First-principles data

| compound | case | method | remark | ionization energy [eV] |
|---|---|---|---|---|
| Ge2SeTe | sheet | rev-vdW-DF2 | - | 4.50 |
| ZrSn2S6 | nanosheet, on the lattice of Sn2GeS6 | DFT-r2SCAN | - | 6.96 |
| MoSeTe | nanosheet | DFT-r2SCAN | doubtful | 4.94 |
| TiCdCl6 | nanosheet, +0.8% biaxial strain in its plane | DFT-PBEsol | - | 7.78 |
| GaTlSSe | nanosheet | PBE+SOC | doubtful | 6.61 |
| Sn3HfS8 | nanosheet, +2% biaxial strain in its plane | DFT (LDA) | - | 6.85 |
| Sn2SeS3 | nanosheet, +3% biaxial strain in its plane | DFT-r2SCAN | - | 7.04 |
| BSb | nanosheet | revPBE+D3(BJ) | - | 4.53 |
| SnSeS | nanosheet | RPBE | doubtful | 6.35 |
| MoCrO6 | nanosheet, +0.5% biaxial strain in its plane | rSCAN | doubtful | 9.14 |
| AlI3 | nanosheet, +3% biaxial strain in its plane | DFT-HSE06 | - | 7.07 |
| Bi2Sb2SeTe2S3 | nanosheet | PBE+D4 | doubtful | 4.97 |
| BiSbSe3 | nanosheet | HSE06@PBE | - | 5.67 |
| As4S3Se3 | sheet, +2% biaxial strain in its plane | PBE+D4 | doubtful | 5.37 |
| HgPbSe2 | nanosheet, +0.75% biaxial strain in its plane | HSE03 | doubtful | 6.38 |
| HfS3 | nanosheet, +2.4% biaxial strain in its plane | DFT-r2SCAN | - | 6.29 |
| Ba3SnO4 | sheet, +2% uniaxial strain along a shortest lattice vector | LAK | doubtful | 3.73 |
| PtZrSn2S4Se4 | nanosheet | LAK | - | 6.34 |
| GaInSe2 | nanosheet | DFT-PBE | - | 5.89 |
| AlBSb2 | nanosheet | revPBE+D3(BJ) | - | 4.59 |
| Mo2SeS3 | nanosheet, +1.6% uniaxial strain along a shortest lattice vector, other dimensions held | HSE06@PBE | - | 5.86 |
| SnHfSeS3 | nanosheet | DFT-HSE06 | - | 7.04 |
| ZnGa2S4 | sheet | DFT-r2SCAN | - | 5.50 |
| CoCl2 | nanosheet | PBE+U | - | 7.42 |